DFT results

ωB97M-V/SMD//B3LYP-D4 with no outer waters run on [Cd(C2H7O7P2)(H2O)4]⁺(aq), octahedral, singlet, ligand bound by 1 alcohol OH and 1 phosphoryl O, protonated at coordinated alcohol O and phosphoryl O ×3; ligand, in any protonation state: 1-hydroxyethane-1,1-diphosphonate finished: Wiberg bond order between Cd and the ligand's phosphoryl O = 0.12, Cd–OH (ligand alcohol) Wiberg bond order = 0.07, minimum Cd–water Wiberg bond order = 0.11, largest Cd–O(water) Wiberg bond index = 0.12